Simulation summary

r²SCAN+rVV10 run on RbGe3As3 [Pnma] finished: static k value = 12.4